Simulation summary

orthorhombic Sr2PdO3 in Immm, start: HSE06
functional: G0W0@HSE06 (with r²SCAN's spin-orbit coupling added)
lowest direct QP gap from one-shot GW on HSE06 with spin-orbit interaction included: 3.19 eV
excess of the smallest direct quasiparticle bandgap over the fundamental one in one-shot GW from HSE06, with spin–orbit interaction: 0.34 eV